Crystal; Space group; Case; Functional; Br vacancy migration barrier along the lowest-energy path (HSE06) [eV]
AgPbBr3; Cmcm; ion: Br, by: vacancy, directions: 1; a search for hops corrected in HSE06 (with a learned potential, which alone relaxed some or all structures); 0.439
DyBiBr6; C2; -; a search for hops corrected in HSE06 (with a learned potential, which alone relaxed some or all structures); 0.434